With r²SCAN, we obtain for intermetallic Ta2Co2Ir (P4/mbm, no. 127) a volume dependence of the magnetic moment, ∂ln m/∂ln V of 2.23 and a bulk modulus B of 259 GPa.
With r²SCAN, we obtain for Cr6C3N (C2/m, no. 12) a volume dependence of the magnetic moment, ∂ln m/∂ln V of 2.61 and a bulk modulus B of 181 GPa.
Calculations on Pt2FeAl (P4/mmm) with r²SCAN yield a volume dependence of the magnetic moment, ∂ln m/∂ln V of 0.27 and a bulk modulus B of 209 GPa.
With r2SCAN+U, we obtain for calcium indium molybdenum fluoride (CaInMoF6) (P-31c, no. 163) a volume dependence of the magnetic moment, ∂ln m/∂ln V of 0.00 and a bulk modulus B of 21.9 GPa.
With r²SCAN, we obtain for La4AlSn3 (Pmm2) a volume dependence of the magnetic moment, ∂ln m/∂ln V of -0.62 and a bulk modulus B of 57.0 GPa.
With r²SCAN, we obtain for Sr2TiPd3As4 (P-4m2) a volume dependence of the magnetic moment, ∂ln m/∂ln V of 1.24 and a bulk modulus B of 90.0 GPa.
Calculations on CeAg2Ge2 (I4/mmm) with r²SCAN yield a volume dependence of the magnetic moment, ∂ln m/∂ln V of 0.59 and a bulk modulus B of 86.0 GPa.
With r²SCAN, we obtain for intermetallic HfMnAu4 (P4/mmm, no. 123) a volume dependence of the magnetic moment, ∂ln m/∂ln V of 0.34 and a bulk modulus B of 148 GPa.
With r²SCAN, we obtain for Mn7GaN2 (P4/mmm) a volume dependence of the magnetic moment, ∂ln m/∂ln V of 0.72 and a bulk modulus B of 121 GPa.
Calculations on iron cobalt silicide (Fe2Co3Si) (Cmmm, no. 65) with r²SCAN yield a volume dependence of the magnetic moment, ∂ln m/∂ln V of 0.46 and a bulk modulus B of 207 GPa.
Calculations on SrCoSbO5 (C2/c, no. 15) with r2SCAN+U yield a volume dependence of the magnetic moment, ∂ln m/∂ln V of 0.02 and a bulk modulus B of 105 GPa.
With r²SCAN, we obtain for intermetallic CrPt2Cu (I4/mmm, no. 139) a volume dependence of the magnetic moment, ∂ln m/∂ln V of 0.89 and a bulk modulus B of 205 GPa.
With r²SCAN, we obtain for intermetallic Sc6FeCu5 (Immm, no. 71) a volume dependence of the magnetic moment, ∂ln m/∂ln V of 2.71 and a bulk modulus B of 92.5 GPa.
With r²SCAN, we obtain for intermetallic FeNi3Rh2 (C2/m, no. 12) a volume dependence of the magnetic moment, ∂ln m/∂ln V of 0.69 and a bulk modulus B of 216 GPa.
With r²SCAN, we obtain for thulium nickel boride (Tm2Ni3B6) (Cmmm, no. 65) (remark: 4f moments left out) a volume dependence of the magnetic moment, ∂ln m/∂ln V of 6.82 and a bulk modulus B of 202 GPa.
Calculations on CoTeSe (P213, no. 198) with r²SCAN yield a volume dependence of the magnetic moment, ∂ln m/∂ln V of 1.32 and a bulk modulus B of 74.5 GPa.